Calculations on the band of the Ge-Si stretch of SiH bonded to two Cl and Ge (mixed with the motion of the slab's own bonds; one mode per cell) at the reacting site after the step SiH2Cl2(g) → SiHCl2* + H* (at the two atoms of one dimer (bare Si and bare Ge)) on clean Si(001)-2×1 (2.4 nm² cell) with DFT-PBEsol (remark: the product may have lower forms) yield an ω_harm of 348 cm^-1.